| Crystal | Space group | Case | Theory | Remark | Result |
|---|---|---|---|---|---|
| CaLaCoCu | Amm2 | - | DFT (r2SCAN) | doubtful | average v_F 3.033 10⁵ m/s |
| AuPAs | P3m1 | - | DFT (PBEsol) | doubtful | average v_F 9.846 10⁵ m/s |
| Y2RuZn | P4/mmm, #123 | - | WC | doubtful | average v_F 4.474 10⁵ m/s |
| L12 Pt3Ag | Pm-3m, #221 | - | hybrid DFT (HSE06) | - | average v_F 5.518 10⁵ m/s |
| CuSnSb2 | Cmmm | - | HISS | doubtful | average v_F 9.517 10⁵ m/s |
| BaRhZn2 | R-3m | - | hybrid DFT (HSE06) | doubtful | average v_F 5.674 10⁵ m/s |
| MgScSn2 | P4/mmm, #123 | - | MS-B86bl | doubtful | average v_F 6.391 10⁵ m/s |
| Ti3Au | I4/mmm, #139 | constrained to the Ti3Cu lattice | DFT (PBEsol) | doubtful | average v_F 1.960 10⁵ m/s |
| CdAg | I41/amd, #141 | - | DFT (PBEsol) | doubtful | average v_F 12.86 10⁵ m/s |
| Sr2RhZn | R3m, #160 | - | r2SCAN+rVV10+SOC | doubtful | average v_F 4.254 10⁵ m/s |
| Al3Ge | Pm-3m, #221 | - | DFT-LDA | doubtful | average v_F 10.11 10⁵ m/s |
| ordered Ba0.5Sr0.25Ca0.25 | Cmmm, #65 | - | rSCAN | doubtful | average v_F 2.460 10⁵ m/s |
| BaSrCuZn | R3m, #160 | - | HSE12+SOC | doubtful | average v_F 5.081 10⁵ m/s |
| MoRu | Pmma, #51 | constrained to the MoPt lattice | DFT-LDA | doubtful | average v_F 3.606 10⁵ m/s |
| PtB | P4/nmm | - | DFT (PBEsol) | doubtful: the k-mesh, or the interpolation on it, may be too coarse | average v_F 4.350 10⁵ m/s |
| 1T-SiTe2 | P-3m1 | - | r2SCAN+rVV10 | - | average v_F 5.226 10⁵ m/s |
| Zr2AgAl | P4/mmm, #123 | +1.5% axial strain along [110] at fixed cross-section | DFT (r2SCAN) | - | average v_F 3.543 10⁵ m/s; ΔE vs. the undeformed cell 2.041 meV atom⁻¹; uniaxial stress σ (positive in tension) 2.284 GPa |
| BaCaPtGa | R3m, #160 | - | WC | doubtful | average v_F 3.298 10⁵ m/s |
| La2RhPd | P4/mmm, #123 | - | hybrid DFT (HSE06) | doubtful | average v_F 5.242 10⁵ m/s |
| LiCu3 | Pm-3m, #221 | [110]–[001] shear strain: +1.2% | LAK | doubtful | average v_F 7.883 10⁵ m/s |
| Ir2ZnGa | P4/mmm, #123 | - | DFT (r2SCAN) | doubtful | average v_F 10.66 10⁵ m/s |
| Ca3Mg | P-6m2 | - | LDA (VWN) | doubtful | average v_F 2.618 10⁵ m/s |
| GaSc2Au | Fm-3m, #225 | - | DFT-LDA | doubtful | average v_F 2.981 10⁵ m/s |
| Sc2RuNi | P4/mmm, #123 | - | AM05 | doubtful | average v_F 3.836 10⁵ m/s |